{"compound": "N_O defect near the interface between amorphous HfO2 and the amorphous InGa3Zn2O8 beneath it", "system": "1.5 Å into the amorphous InGa3Zn2O8 from interface 1, at a site bonded to 2 Ga + 1 Hf, Fermi level at the VBM of amorphous InGa3Zn2O8, against N2 molecules and O2 molecules", "method": "HISS", "remark": "one site in one model; includes a wider rearrangement of the stack; not converged with the cell's size; not checked against measurements", "defect formation energy in charge state +1 [eV]": 1.04}
{"compound": "hydrogen-terminated germanium (111) with one Ge-H bond per top-layer atom", "system": "etch step (*Ge)GeCl3 → *GeCl + GeCl2(g) (GeCl2 leaving), cell area 1.25 nm²", "method": "transition-state theory on HSE06-D3(BJ)//r2SCAN+rVV10", "remark": "r2SCAN+rVV10 missed its lab check on barriers", "log (base 10) of the elementary rate constant for barrier crossing, in 1/s, at a temperature of 25 °C": -7.8, "log (base 10) of the elementary rate constant for barrier crossing, in 1/s, at a temperature of 250 °C": 1.1, "log (base 10) of the elementary rate constant for barrier crossing, in 1/s, at a temperature of 600 °C": 5.8}
{"compound": "diamond(100)-(2×1) surface whose dimer atoms each carry one H", "system": "etch step (*C)2(*CH)CH → the surface without it + CH2(g) (CH2 leaving, with its neighbour's H), 1.01 nm² supercell", "method": "RPBE//r2SCAN+rVV10", "remark": "r2SCAN+rVV10 missed its lab check on barriers; a spin crossing wasn't calculated; for the first to leave a perfect terrace; its electronic state is in doubt; no saddle was found; other bonds change too", "barrier height [eV]": 9.73}
{"compound": "As vacancy near the pseudomorphic Al0.25Ga0.75As/GaAs(001) interface", "system": "at a depth of 2.1 Å in the Al0.25Ga0.75As from interface 1, with 1 Al + 3 Ga as nearest neighbors", "method": "DFT-HSE06", "remark": "one site in one model; one charge is only metastable; this method missed its lab check", "position of the vertical +2 → +1 level above the top of the valence band of GaAs [eV]": 0.39, "ionic relaxation energy in charge state +1 after a vertical transition from charge state +2 [eV]": 0.69, "1D configuration coordinate offset ΔQ, charge states +2/+1 [amu^½ Å]": 10.3}
{"compound": "Ir(111) with a quarter monolayer of O adsorbed at fcc hollows in a (2×2) pattern", "system": "C atom (bonded to H, 2 C and Ir; one of 7 alike) of intact adsorbed (1,5-cyclooctadiene)(ethylcyclopentadienyl)iridium, coverage 0.98 × 10¹⁴ cm⁻²", "method": "r2SCAN on r2SCAN+rVV10 geometries", "ground-state QTAIM charge of C [e]": -0.09, "range of initial-state C 1s core-level shifts among like atoms (max − min) [eV]": 0.86}
{"compound": "Co (cobalt)", "space_group": "P63/mmc, No. 194", "system": "He trapped at a vacancy, spin-polarized, FM order", "method": "r2SCAN on rescaled RPBE geometries", "remark": "not checked against measurements; this functional tends to overestimate metals' moments", "log10 of the vacancy-to-host-atom ratio at which half of the helium is trapped at 100 °C": -31.2, "log10 of the vacancy-to-host-atom ratio at which half of the helium is trapped at 400 °C": -17.1, "log10 of the vacancy-to-host-atom ratio at which half of the helium is trapped at 800 °C": -10.6}
{"compound": "hydroxyl-covered α-Al2O3(0001) surface bearing 15.3 bridging OH groups nm⁻²", "system": "reaction O-H* + O-TaCl4* → (O)2TaCl3* + HCl (later ligand exchange; following O-H* + TaCl5 → O-TaCl4* + HCl; the grafted Ta is bonded to one O and two OH of the surface), 1.37 nm² supercell", "method": "ωB97M-V//r2SCAN+rVV10", "remark": "not checked against measurements", "net reaction energy to the desorbed, separated products [eV]": 0.79, "overall reaction energy to separated products, best site found [eV]": 0.59, "reaction energy, final state = products on the surface before desorption [eV]": 0.45, "product desorption energy [eV]": 0.34}
{"compound": "surface step MoBr4* + SiI3* → MoBr3* + SiBrI3* at Si-terminated MoSi2(10-11) in its hexagonal phase", "method": "harmonic transition-state theory on r2SCAN+rVV10//rev-vdW-DF2", "remark": "the same calculation in rev-vdW-DF2 missed its lab check on barriers; the surface itself rearranges; close to its periodic image, so may depend on the cell's size; the path's real top is probably higher; only an estimate, as no saddle converged; further bonds break past the saddle", "log10 k_b (s⁻¹ per site, unit coverages) at 300 °C": 12.5}